First-principles data

[rev-vdW-DF2] the reaction Ni(Me-amd)2* → Ni(Me-amd)* + Me-amd* on Ni/Si-terminated NiSi(111) precovered with 7.8 Ni per nm², 1.54 nm² cell, Me-amd: N,N'-dimethylacetamidinate (remark: this method missed its lab check on clean surfaces' barriers; the saddle has no imaginary mode on a rigid slab): TS energy vs. gas-phase reactant = -4.28 eV, ΔE_TS relative to the clean surface (gas-phase reference for both) = 0.39 eV
[PBEsol ΔSCF on r2SCAN+rVV10 geometries] clean Pd(111), surface Pd atom (bonded to 9 Pd, and to C of the adsorbate; 0.2 Å above the adsorbate-free surface's top heavy atom; one of 2 alike) beside reacted GaMe3 (split into CH3Ga (on Pd) and 2 × CH3 (on Pd)), areal coverage of 0.95 per square nanometer (remark: its lab check passed, but had no case like this; other products may be lower): Pd 3d5/2 core-level binding energy relative to E_F (calibrated against one experimental peak) = 335.74 eV, palladium 3d5/2 core-electron binding energy shift (ΔCEBE) from the same level in the substrate = 0.66 eV
[harmonic transition-state theory on optB88-vdW//rev-vdW-DF2] reaction Hf(MeCp)(NH3)* → Hf(MeCp)* + NH3* on Hf/N-terminated HfN(100) (remark: the same calculation in rev-vdW-DF2 missed its lab check on barriers): log10 k_fwd (s⁻¹) at 200 °C = 6.0, log10 k_fwd (s⁻¹) at 300 °C = 7.4, log10 k_fwd (s⁻¹) at 400 °C = 8.3, log10 of the reverse reaction rate per site in s⁻¹ at unit coverages and 300 °C = 4.5
[G0W0@ωB97X-D3(BJ)//ωB97X-D3(BJ)] gaseous InMe(NEt2), name: (diethylamido)(methyl)indium (remark: not checked against measurements): BE of occupied level 13 (levels counted from the highest, degeneracies grouped) = 15.4 eV, BE of occupied level 14 (levels counted from the highest, degeneracies grouped) = 15.7 eV, BE of occupied level 15 (levels counted from the highest, degeneracies grouped) = 18.6 eV, BE of occupied level 16 (levels counted from the highest, degeneracies grouped) = 20.2 eV, BE of occupied level 17 (levels counted from the highest, degeneracies grouped) = 21.5 eV, BE of occupied level 18 (levels counted from the highest, degeneracies grouped) = 22.4 eV
[rev-vdW-DF2] Mo(CO)₆–MoSi₂(110) adsorption system (tetragonal substrate, molybdenum/silicon surface termination) (remark: this method missed its lab check on binding energies): G_ads (harmonic), 10 Pa, 200 °C = 0.19 eV, G_ads (harmonic), 10 Pa, 300 °C = 0.47 eV, G_ads (harmonic), 10 Pa, 400 °C = 0.75 eV
[rev-vdW-DF2] adsorbate cyclo[CH(SiH₃)CHCHCHCH] on a Ti₅Si₃(0001) slab with Si and Ti both in the terminating layer (remark: this method missed its lab check; the program warned about an electronic state; some starts fell apart, so it may be short-lived): surface binding energy of the adsorbate, E_b (negative if bound) = -2.68 eV, formation energy taking SiH₄(g), CH₄(g) and H₂(g) as reference states = 3.32 eV
[r2SCAN+rVV10//rev-vdW-DF2] sublimation 1/2 Ti2(dmap)2(OiPr)6(s) → TiC14H33NO4(g), hypothetical molecular solid isotypic with the zirconium analogue, ordered approximant of a disordered crystal, P1̄, Z(primitive) = 2 (remark: the same calculation in rev-vdW-DF2 missed its lab check on differences between like compounds; the molecule's bonding changes as it leaves the crystal): electronic energy change on sublimation (no vibrational terms) = 106.9 kJ/mol, latent heat of sublimation at 298 K, estimated by subtracting 2RT from the static energy = 101.9 kJ/mol
[RPBE ΔSCF on r2SCAN+rVV10 geometries] clean Mo(110), C atom (in CH3Al; bonded to 3 H and Al) of reacted AlMeCl2 (split into CH3Al (on Mo) and 2 × Cl (on Mo)), areal coverage of 0.89 per square nanometer (remark: its lab check passed, but had no case like this; other products may be lower; a charge-transfer final state, so the main line may lie higher): C 1s core-level binding energy relative to E_F (calibrated against one experimental peak) = 283.46 eV
[RPBE on r2SCAN geometries] NiSi2 (Fm-3m), Ru on Si's site (remark: not checked against measurements): solution energy of Ru relative to bulk Ru and bulk Si = 0.16 eV
[RPBE on rescaled r2SCAN geometries] hexagonal rhenium (No. 194), freestanding 0.45-nm-diameter nanowire oriented along the [21̄1̄0] direction, 3 atoms per unit cell (remark: functionals differ widely on its moments): g(E_F), electronic density of states per atom at the Fermi level = 1.40 states/(eV atom)
[r2SCAN] cubic aluminium arsenide, interstitial Ag diffusion, path: the lowest for long-range travel, charge +1 (remark: a rival form or path lies close; not checked against measurements): minimum eigenvalue of ΔP_ij = P_ij(saddle) − ⟨P_ij(ground state)⟩, averaged over orientations, P being the elastic dipole tensor (positive for expansion) = -0.3 eV, intermediate principal value of the saddle-point elastic dipole tensor relative to the orientation-averaged ground state (positive = expansive) = 3.3 eV, highest principal value of the activation elastic dipole tensor (saddle point minus orientation-averaged ground state, positive for expansion) = 3.3 eV
[G0W0@ωB97X-D3(BJ)//ωB97X-D3(BJ)] gaseous SiMe2(OMe)2, name: dimethoxydimethylsilane: BE of occupied level 1 (levels counted from the highest, degeneracies grouped) = 10.5 eV, BE of occupied level 2 (levels counted from the highest, degeneracies grouped) = 10.9 eV, BE of occupied level 3 (levels counted from the highest, degeneracies grouped) = 12.0 eV, BE of occupied level 4 (levels counted from the highest, degeneracies grouped) = 12.1 eV, BE of occupied level 5 (levels counted from the highest, degeneracies grouped) = 13.1 eV, BE of occupied level 6 (levels counted from the highest, degeneracies grouped) = 13.9 eV